Calculated properties

interstitial carbon near the 4H-SiC(0001)/Al2O3 interface, interface 2, 4H-SiC(000-1) (C face) against a-Al2O3, site 0.5 Å into the Al2O3, nearest neighbours 1 C + 3 Si for charge +2 and 2 Al + 1 C + 1 Si for charge -4 by hybrid DFT (HSE06) (remark: one site in one model; a metastable level; includes a wider rearrangement of the stack; its depth differs with its charge; this method missed its lab check; includes rebonding) => ε_vert(+2 → +1) − E_VBM of 4H-SiC 2.97 eV, reorganization energy in the final charge state, q = +2 → +1 1.84 eV, ΔQ = (Σ mi ΔR_i²)^½ between charge states +2 and +1 2.6 amu^½ Å
interstitial C near SiO2 on the (0001)/(000-1) faces of 4H-SiC, model 3, 1.9 Å inside 4H-SiC at interface 1 with SiO2 (Si face, (0001)), bonds to 1 C plus 2 Si in the +2 charge state and to 4 Si in the -2 charge state by hybrid DFT (HSE06) (remark: one site in one model; the defect moves or rebonds away from this site; its depth differs with its charge; this method missed its lab check; includes rebonding) => ε_vert(0 → -1) − E_VBM of 4H-SiC 2.79 eV, reorganization energy in the final charge state, q = 0 → -1 0.72 eV, ε_vert(-1 → 0) − E_VBM of 4H-SiC 1.45 eV, reorganization energy in the final charge state, q = -1 → 0 0.62 eV, ΔQ = (Σ mi ΔR_i²)^½ between charge states 0 and -1 3.2 amu^½ Å